{"compound": "gallium zinc oxide (amorphous, 1 Ga per 2 Zn)", "system": "O atom (neighbours Ga at 1.85 Å (which has 4 O), Zn at 2.02 Å (4 O), Zn at 2.03 Å (4 O), Zn at 2.20 Å (4 O); 2.89 Å from the defect) at an O vacancy (charge 0; the missing O was bonded to 2 Ga and 1 Zn; nearest metals Ga at 1.5 Å, Ga at 1.6 Å, Zn at 2.0 Å, Zn at 2.7 Å and Zn at 3.6 Å)", "method": "r2SCAN with a full core hole", "remark": "such values missed their lab check; a learned potential made the glass", "shift of the onset of the O K-edge absorption (relative to the same atom without the defect) [eV]": -0.17, "shift of the centroid of the O K-edge absorption (relative to the same atom without the defect) [eV]": 0.01}
{"compound": "amorphous Ga-Zn oxide (Ga:Zn = 1:1)", "system": "O atom (of a hydroxyl; neighbours Ga at 1.88 Å (which has 4 O), Zn at 2.07 Å (5 O), Zn at 2.27 Å (5 O); H at 1.001 Å; 1.0 Å from the defect) at interstitial H (charge +1; as a hydroxyl; nearest metals Ga at 2.2 Å, Zn at 2.4 Å, Zn at 2.5 Å, Zn at 2.6 Å and Ga at 2.7 Å)", "method": "LAK with a full core hole on r2SCAN geometries", "remark": "such values missed their lab check; a learned potential made the glass", "shift of the onset of the O K-edge absorption (relative to the same atom without the defect) [eV]": 2.07, "shift of the centroid of the O K-edge absorption (relative to the same atom without the defect) [eV]": 0.90}
{"compound": "indium zinc oxide (amorphous, 2 In per 1 Zn)", "system": "O atom (neighbours In at 2.14 Å (which has 5 O), In at 2.19 Å (5 O), In at 2.31 Å (4 O), In at 2.54 Å (6 O); 2.1 Å from the defect) at an O vacancy (charge 0; the missing O was bonded to 3 In; nearest metals In at 1.9 Å, In at 2.0 Å, In at 2.5 Å, Zn at 3.0 Å and Zn at 3.1 Å)", "method": "r2SCAN with a full core hole", "remark": "such values missed their lab check; a learned potential made the glass", "shift of the onset of the O K-edge absorption (relative to the same atom without the defect) [eV]": -0.27, "shift of the centroid of the O K-edge absorption (relative to the same atom without the defect) [eV]": 0.08}
{"compound": "In-Ga-Zn oxide (amorphous, 2:1:1 metal atomic ratio)", "system": "O atom (of a hydroxyl; neighbours Ga at 1.98 Å (which has 4 O), Zn at 2.26 Å (5 O), In at 2.28 Å (6 O); H at 1.016 Å; 1.02 Å from the defect) at interstitial H (charge +1; as a hydroxyl; nearest metals Ga at 2.3 Å, Zn at 2.5 Å, In at 2.7 Å, Ga at 2.7 Å and Zn at 2.8 Å)", "method": "r2SCAN with half a core hole", "remark": "such values missed their lab check; a learned potential made the glass", "shift of the onset of the O K-edge absorption (relative to the same atom without the defect) [eV]": 1.87, "shift of the centroid of the O K-edge absorption (relative to the same atom without the defect) [eV]": 1.47}